ilmenite NiTiO3 (R-3, no. 148) | PBEsol+U | highest polar LO phonon frequency 760 cm⁻¹
davanite (K2TiSi6O15) | r²SCAN | highest polar LO phonon frequency 1218 cm⁻¹
strontium feldspar (SrAl2Si2O8) | r²SCAN | highest polar LO phonon frequency 1139 cm⁻¹
KGdPdO3 (C2/m, no. 12) | r²SCAN and HSE06 | highest polar LO phonon frequency 776 cm⁻¹
Zn2FeWO6 (P1) | r²SCAN+U and HSE06 | highest polar LO phonon frequency 837 cm⁻¹
Cr5O12 (Pbcn) | r²SCAN+U and HSE06 | highest polar LO phonon frequency 1106 cm⁻¹
Be4Te3Se (P-4m2, no. 115) | r²SCAN | highest polar LO phonon frequency 531 cm⁻¹
TlBiP2S6 (P21) | r²SCAN | highest polar LO phonon frequency 658 cm⁻¹
VAs2O7 (P21) | r²SCAN+U and HSE06 | highest polar LO phonon frequency 985 cm⁻¹
BaZnO2 (P3121) | r²SCAN | highest polar LO phonon frequency 630 cm⁻¹
Mg3Hf2ZrN6 (C2/m, no. 12) | r²SCAN | highest polar LO phonon frequency 676 cm⁻¹
ScGaO3 (C2/c, no. 15) | r²SCAN | highest polar LO phonon frequency 775 cm⁻¹
Gd2Si4CN6 (P21/c, no. 14) | r²SCAN and HSE06 | highest polar LO phonon frequency 1035 cm⁻¹
Zn3BeS4 (R3m, no. 160) | r²SCAN | highest polar LO phonon frequency 621 cm⁻¹
Cd3BeTe4 (I-42m) | r²SCAN and r²SCAN+rVV10 | highest polar LO phonon frequency 429 cm⁻¹
wurtzite MgSe (P63mc) | r²SCAN and r²SCAN+rVV10 | highest polar LO phonon frequency 347 cm⁻¹